Computed values

lithium-doped ZnO with a dopant concentration of 10^15 cm⁻³, annealed at 950 °C after growth at 950 °C, an anion share of 1 and a hydrogen partial pressure of 10^0 bar / VASP (PBEsol with hybrid band edges) (remark: hydrogen from H2 or its compound with the anion, whichever gives it the lower chemical potential) / E_F at 300 K 1.42 eV / log10 concentration at the solubility limit (at./cm³) 20.49 / supersaturation of the dopant -1.46 eV
cubic GaN doped with magnesium to a concentration of 10^15.8 cm⁻³ and annealed at 800 °C after growth at 1250 °C, anion share 0.9 and a hydrogen pressure of 10^−2 bar / our DFT code (r2SCAN) (remark: hydrogen from H2 or its compound with the anion, whichever gives it the lower chemical potential) / E_F at 300 K 0.250 eV / acceptor binding energy 0.127 eV
crystal of GeO2 grown under hydrogen at 10^0 bar, anion share 0.9 and a temperature of 700 °C, with gallium doping of 10^15.1 per cm³ / our DFT code (r2SCAN) (remark: hydrogen from H2 or its compound with the anion, whichever gives it the lower chemical potential) / E_F at 300 K 0.269 eV / acceptor binding energy 0.112 eV / log10 of the compensating charge concentration in cm⁻³ 12.7 / supersaturation of the dopant -1.60 eV